DFT results

rhombohedral Cu4Al3 (space group R-3m, no. 166) | EAM (force field) | volume per atom: 13 Å³/atom